First-principles data

1. OH-terminated m-ZrO2(-111) (4.5 bridging OH nm⁻²), I atom (bonded to C, and to Zr of the surface) of intact adsorbed EtI, surface coverage 0.75 nm⁻²: r2SCAN+rVV10 bond distance R(I–C) 2.17 Å, adsorbate–surface I–Zr bond length 3.24 Å, z coordinate relative to the highest non-hydrogen atom of the slab without adsorbate 1.6 Å
2. aqueous cleavage of the Si-N bond of Si(OSi(OH)3)(OH)2-NHSiH3 (a cluster model of nitride with silica on it) by HF with H3PO4, explicit solvation by 3 extra waters, 1 molar etchant in preassociated form, associative channel: ωB97M-V/C-PCM//B3LYP-D4 (remark: this method missed its lab check) complexation free energy at 25 °C (reactant complex minus separated reactants) 16.0 kJ mol⁻¹, relative Gibbs energy of TS1 (Si-F formation, 25 °C, separated reactants taken as zero) 26.4 kJ mol⁻¹, free energy ΔG of the reaction intermediate referenced to infinitely separated reactants (adduct, 25 °C) -15.9 kJ mol⁻¹, ΔG_TS2 relative to the free reactants (Si-N breaking, T = 25 °C) -10.2 kJ mol⁻¹, G(product complex) − G(separated reactants) at 25 °C -53.7 kJ mol⁻¹
3. Ge(100)-(2×1), with one H on each dimer atom, F atom (bonded to Ge of the surface; 0.7 Å above the adsorbate-free surface's top heavy atom) of reacted ClF3 (split into ClF (on H) and 2 × F (on Ge)), coverage 0.78 per nm²: r2SCAN on r2SCAN+rVV10 geometries (remark: other products may be lower) Bader charge on F in the ground state -0.76 e, Bader atomic charge q(F) in the core-hole final state, hole charge counted -0.03 e, extra electrons in the adsorbate's Bader volumes with the core hole relative to the ground state (overestimate of charge transfer) 0.21
4. monoclinic HfO2 [P21/c], Ta on Hf's site next to interstitial H, in its lowest form at each charge: HSE06 (remark: the pair may not be bound; not checked against measurements) (0/2+) thermodynamic transition level above the valence band edge 3.66 eV, shift per unit pressure of the (+2/0) defect level measured from the valence band edge, E_T − E_V 1 meV/GPa, pressure coefficient of the energy separation from the (+2/0) level up to the CBM -1 meV/GPa